First-principles data

Compound  Case  Functional  Bond order (Wiberg) of the Zn–O linkage to the departing fragment  IAO net charge q(Zn) of the central atom [e]  Charge of the departing O atom in the intrinsic atomic orbital basis [e]
first intermediate in the aqueous cleavage of the Zn-O bond of Zn(OH)(H2O)2-OSn(OH)3 (a cluster model of an oxide of In, Ga, Zn or Sn, such as IGZO or ITO) by H2O2 (keeping its O-O bond)  3 further explicit waters, etchant at 1 mol/L, a path on which the metal first binds the new group; at this point: with the bond whole and a new group other than water on the metal  ωB97M-V/SMD//B3LYP-D4  0.15  1.56  -0.99